Task: estimate the hybrid DFT (HSE06) result for TlAlSe2 [I4/mcm, #140] (carriers: both).
Answer: smallest principal electron effective mass (HSE06) 0.17 m_e, largest principal electron effective mass (HSE06) 0.43 m_e, electron density-of-states effective mass (HSE06) 0.30 m_e, assured DOS mass m_d* for electrons from HSE06 0.30 m_e, HSE06 conduction-band complexity factor 1.1 and assured electron Fermi-surface complexity factor N_v*K* at the HSE06 level 1.1

Task: estimate the hybrid DFT (HSE06) result for InSbS3 [Pnma] (carriers: electrons).
Answer: smallest principal electron effective mass (HSE06) 0.21 m_e, largest principal electron effective mass (HSE06) 1.95 m_e, assured DOS mass m_d* for electrons from HSE06 0.99 m_e, HSE06 conduction-band complexity factor 3, assured electron Fermi-surface complexity factor N_v*K* at the HSE06 level 3 and min[E_CB2(k) − E_CB1(k)] for k near the CBM (HSE06) 0.19 eV

Q: What does hybrid DFT (HSE06) give for Pd5P8S2 [P2_1/c, #14] (carriers: electrons)?
A: The smallest principal electron effective mass (HSE06) is 0.36 m_e, the largest principal electron effective mass (HSE06) is 2.10 m_e, the electron density-of-states effective mass (HSE06) is 1.37 m_e, the assured DOS mass m_d* for electrons from HSE06 is 1.37 m_e, the HSE06 conduction-band complexity factor is 4.1 and the assured electron Fermi-surface complexity factor N_v*K* at the HSE06 level is 4.1.

Q: What does hybrid DFT (HSE06) give for Sr8BiSb3Se2 [C2, #5] (carriers: both)?
A: The smallest principal electron effective mass (HSE06) is 0.14 m_e, the largest principal electron effective mass (HSE06) is 0.63 m_e, the electron density-of-states effective mass (HSE06) is 0.28 m_e, the assured DOS mass m_d* for electrons from HSE06 is 0.28 m_e, the HSE06 conduction-band complexity factor is 0.9 and the assured electron Fermi-surface complexity factor N_v*K* at the HSE06 level is 0.9.

Task: estimate the hybrid DFT (HSE06) result for HfSn2S4 [Pbam] (carriers: electrons).
Answer: smallest principal electron effective mass (HSE06) 0.26 m_e, largest principal electron effective mass (HSE06) 10.85 m_e, assured DOS mass m_d* for electrons from HSE06 2.12 m_e, HSE06 conduction-band complexity factor 5.4, assured electron Fermi-surface complexity factor N_v*K* at the HSE06 level 5.4 and min[E_CB2(k) − E_CB1(k)] for k near the CBM (HSE06) 0.00 eV

Task: estimate the hybrid DFT (HSE06) result for PtGeIrAsS2 [Pc, #7] (carriers: electrons).
Answer: smallest principal electron effective mass (HSE06) 0.35 m_e, largest principal electron effective mass (HSE06) 0.84 m_e, assured DOS mass m_d* for electrons from HSE06 0.80 m_e, HSE06 conduction-band complexity factor 2.1, assured electron Fermi-surface complexity factor N_v*K* at the HSE06 level 2.1 and min[E_CB2(k) − E_CB1(k)] for k near the CBM (HSE06) 0.06 eV

Q: What does hybrid DFT (HSE06) give for SnSe2 [R-3m, #166] (carriers: electrons)?
A: The smallest principal electron effective mass (HSE06) is 0.30 m_e, the largest principal electron effective mass (HSE06) is 0.46 m_e, the assured DOS mass m_d* for electrons from HSE06 is 0.76 m_e, the HSE06 conduction-band complexity factor is 3.4, the assured electron Fermi-surface complexity factor N_v*K* at the HSE06 level is 3.4 and the HSE06 minimum same-k energy spacing from the lowest conduction band to the next near the conduction band minimum (up to 5 eV) is 3.48 eV.

Q: What does hybrid DFT (HSE06) give for BiScO3 [R-3] (carriers: electrons)?
A: The smallest principal electron effective mass (HSE06) is 0.43 m_e, the largest principal electron effective mass (HSE06) is 2.78 m_e, the assured DOS mass m_d* for electrons from HSE06 is 1.53 m_e, the HSE06 conduction-band complexity factor is 2, the assured electron Fermi-surface complexity factor N_v*K* at the HSE06 level is 2 and the min[E_CB2(k) − E_CB1(k)] for k near the CBM (HSE06) is 1.41 eV.

Task: estimate the hybrid DFT (HSE06) result for Tl4CaO3 [R-3m, #166] (carriers: both).
Answer: smallest principal electron effective mass (HSE06) 0.20 m_e, largest principal electron effective mass (HSE06) 24.77 m_e, electron density-of-states effective mass (HSE06) 1.31 m_e, assured DOS mass m_d* for electrons from HSE06 1.31 m_e, HSE06 conduction-band complexity factor 8.9 and assured electron Fermi-surface complexity factor N_v*K* at the HSE06 level 8.9

Q: What does hybrid DFT (HSE06) give for GeS [P2_1/m, #11] (carriers: electrons)?
A: The smallest principal electron effective mass (HSE06) is 0.11 m_e, the largest principal electron effective mass (HSE06) is 1.85 m_e, the assured DOS mass m_d* for electrons from HSE06 is 0.30 m_e, the HSE06 conduction-band complexity factor is 2.1, the assured electron Fermi-surface complexity factor N_v*K* at the HSE06 level is 2.1 and the min[E_CB2(k) − E_CB1(k)] for k near the CBM (HSE06) is 1.21 eV.

Q: What does hybrid DFT (HSE06) give for HgGaF5 [C2/c, #15] (carriers: electrons)?
A: The smallest principal electron effective mass (HSE06) is 0.44 m_e, the largest principal electron effective mass (HSE06) is 0.51 m_e, the assured DOS mass m_d* for electrons from HSE06 is 0.48 m_e, the HSE06 conduction-band complexity factor is 1, the assured electron Fermi-surface complexity factor N_v*K* at the HSE06 level is 1 and the min[E_CB2(k) − E_CB1(k)] for k near the CBM (HSE06) is 2.45 eV.

Task: estimate the hybrid DFT (HSE06) result for CaFe2O4-type CaGa2O4 (carriers: electrons).
Answer: smallest principal electron effective mass (HSE06) 0.29 m_e, largest principal electron effective mass (HSE06) 0.37 m_e, electron density-of-states effective mass (HSE06) 0.32 m_e, assured DOS mass m_d* for electrons from HSE06 0.32 m_e, HSE06 conduction-band complexity factor 1 and assured electron Fermi-surface complexity factor N_v*K* at the HSE06 level 1

Q: What does hybrid DFT (HSE06) give for CdZn2BeTe4 [P-4m2, #115] (carriers: both)?
A: The smallest principal electron effective mass (HSE06) is 0.15 m_e, the largest principal electron effective mass (HSE06) is 0.17 m_e, the assured DOS mass m_d* for electrons from HSE06 is 0.14 m_e, the HSE06 conduction-band complexity factor is 0.9, the assured electron Fermi-surface complexity factor N_v*K* at the HSE06 level is 0.9 and the min[E_CB2(k) − E_CB1(k)] for k near the CBM (HSE06) is 0.23 eV.

Task: estimate the hybrid DFT (HSE06) result for ScSbSe3 [Pnma, #62] (carriers: electrons).
Answer: smallest principal electron effective mass (HSE06) 0.21 m_e, largest principal electron effective mass (HSE06) 2.25 m_e, assured DOS mass m_d* for electrons from HSE06 0.73 m_e, HSE06 conduction-band complexity factor 2, assured electron Fermi-surface complexity factor N_v*K* at the HSE06 level 2 and min[E_CB2(k) − E_CB1(k)] for k near the CBM (HSE06) 0.18 eV

Task: estimate the hybrid DFT (HSE06) result for ScAsSe3 [P6_3/m, #176] (carriers: electrons).
Answer: smallest principal electron effective mass (HSE06) 0.18 m_e, largest principal electron effective mass (HSE06) 8.73 m_e, assured DOS mass m_d* for electrons from HSE06 1.80 m_e, HSE06 conduction-band complexity factor 6.5, assured electron Fermi-surface complexity factor N_v*K* at the HSE06 level 6.5 and min[E_CB2(k) − E_CB1(k)] for k near the CBM (HSE06) 0.01 eV

Task: estimate the hybrid DFT (HSE06) result for ScGeTe3 [R-3, #148] (carriers: electrons).
Answer: smallest principal electron effective mass (HSE06) 0.43 m_e, assured DOS mass m_d* for electrons from HSE06 2.94 m_e, HSE06 conduction-band complexity factor 9.6, assured electron Fermi-surface complexity factor N_v*K* at the HSE06 level 9.6, min[E_CB2(k) − E_CB1(k)] for k near the CBM (HSE06) 0.77 eV and HSE06 minimum same-k energy spacing from the lowest conduction band to the next near the conduction band minimum (up to 5 eV) 0.77 eV